First-principles data

r2SCAN run on iron disilicide (Fm-3m, #225) finished: formation energy per atom = -0.1 eV atom⁻¹; vs experiment: FeSi2 (β-lebeauite, Cmce): formation enthalpy = -19.4 kcal/mol (298 K)
WC run on Ca2MgF6 (I4/mmm) finished: formation energy per atom = -3.8 eV atom⁻¹
r²SCAN+D3(BJ) run on HfTaVSi6 (P2, #3) finished: formation energy per atom = -0.5 eV atom⁻¹
PBEsol run on InAl3B2Sb6 (P3m1, #156) finished: formation energy per atom = 0.2 eV atom⁻¹
mBEEF run on K3RbSeTe (R3m, #160) finished: formation energy per atom = -1.2 eV atom⁻¹
PET-MAD-S 1.6 (machine-learned potential) run on PbGe2 (I41/amd, #141) finished: formation energy per atom = 0.2 eV atom⁻¹
LDA run on CaIrGaAl (R3m, #160) (remark: doubtful: it includes the strain energy of another functional's geometry) finished: formation energy per atom = -0.6 eV atom⁻¹
LDA run on Ba2PdPtGe6 (Amm2, #38) (remark: doubtful: it includes the strain energy of another functional's geometry) finished: formation energy per atom = -0.7 eV atom⁻¹